* hexagonal NaCu$_{4}$Rh$_{8}$O$_{16}$ [P$\bar{6}$m2, hexagonal]: r2SCAN meta-GGA mean atomic volume 12.6 Å³/atom
* orthorhombic Mn$_{8}$CoNiPt$_{6}$ [Fmm2, orthorhombic]: r2SCAN meta-GGA mean atomic volume 14.1 Å³/atom